Computed values

LaYZn2In2 in P-3m1, (11-20) surface, 4.6 Å film; r2SCAN meta-GGA; vacuum work function: 3.78 eV
Cu₂BiF₈ in #12; SCAN+rVV10; net magnetic moment μ: 0.26 μB per atom